Calculated properties

We ran ωB97M-V/SMD//B3LYP-D4 on the intermediate in the aqueous oxidation of the Si-Si bond of Si(OH)2-Si on an edge of a ten-atom cage cut from silicon and capped with H, as on a (100) face (a cluster model of silicon) by H2SO5 (3 further explicit waters, etchant at 1 mol/L, its parts already together, multistep oxidation; at this point: adduct) and found that its Si-Si Wiberg bond order (bond to the leaving group) is 0.92, its intrinsic atomic orbital charge on the central Si is 1.05 e and its intrinsic atomic orbital charge on the leaving Si is -0.02 e.